Computed values

Within DFT-r2SCAN, ScPd$_2$Al$_2$ in C2/m is found to have a states at the Fermi level of 0.35 per eV per atom. Within r²SCAN+rVV10, Ag2PuBr6 in P21/c is found to have a formation energy of -1.06 eV/atom. Within r²SCAN+U, YFeGe2O7 in C2/m is found to have an electrons per atom (filled shells, Ge 4p) of 0.9, a band centre from the valence band top (filled shells, Ge 4p) of -4.11 eV, an electrons per atom (filled shells, O 2p) of 5.0 and a band centre from the valence band top (filled shells, O 2p) of -2.42 eV. Co2Pt3Zn in P4/mmm was studied in DFT-r2SCAN, where its mean interband ε2 from 800 to 2500 nm equals 34. Within DFT-r2SCAN, Y$_3$RhIr$_2$ in P4/mmm is found to have an interband ε2 (3 eV) of 8.2 and an interband ε2 (5 eV) of 13. C$_{17}$H$_{17}$FO$_2$ in P$\bar{1}$ was studied in DFT-HSE06, where its calculated least direct gap equals 3.64 eV and its calculated band gap with spin-orbit coupling equals 3.62 eV. Within DFT-r2SCAN, LaFe$_2$Ga$_2$B in P4/mmm is found to have a net magnetic moment of 0.00 μB/atom. Within DFT-r2SCAN, YNiSi in P-6m2 is found to have a mean Bader charge (Y) of 1.76 e, a mean Bader charge (Ni) of -1.06 e and a mean Bader charge (Si) of -0.70 e.